Computed values

ZrTa4C5 (R-3m), [0001] axis strained uniaxially by +0.8% / PBEsol / mean density of states in a window of roughly ±0.2 eV centred on E_F: 0.283 states/eV per atom / strain energy per atom: 1.005 meV per atom / axial stress under uniaxial loading (tensile positive): 3.481 GPa
Mn3Ir (P63/mmc), +1.5% uniaxial strain along [1-100] / PBE / mean density of states in a window of roughly ±0.2 eV centred on E_F: 1.105 states/eV per atom / strain energy per atom: 2.759 meV per atom / axial stress under uniaxial loading (tensile positive): 5.443 GPa